MgLaPt2P2 [P-3m1] / HSEsol / volume 18.2 Å³/atom
cubic TiPtCoAl [F-43m, #216] / PBEsol (remark: not the ground state) / volume 13.6 Å³/atom
V<sub>2</sub>CGe MAX phase, pressure: 9 GPa / MS-B86bl / volume 11.3 Å³/atom
orthorhombic SrPdGe<sub>3</sub> [Fmm2, #42] / r²SCAN / volume 20.7 Å³/atom